With finite-field PBEsol, we obtain for those unreacted O-H bonds that were held in place (3 per cell) around the step O-H* + Si(nPr)Cl3 → O-Si(nPr)Cl2* + HCl on hydroxylated m-HfO2(-111) with 2.3 terminal and 2.3 bridging OH groups per nm² (1.3 nm² cell) (remark: not checked against measurements; each bond is taken as a local mode) a sum of the infrared intensities of their stretching vibrations before the step, for light polarized along the surface normal of 62 km/mol.
Calculations on those unreacted Si-H bonds that were held in place (7 per cell) around the step Si-H* + Hf(NMe2)4 → Si-Hf(NMe2)3* + HNMe2 on 4H-SiC(0001), with one H on each top Si atom (1.0 nm² cell) with finite-field PBEsol (remark: not checked against measurements; the product may have lower forms; each bond is taken as a local mode) yield a total stretching-mode intensity IIR after the reaction step (surface-normal field) of 62 km/mol.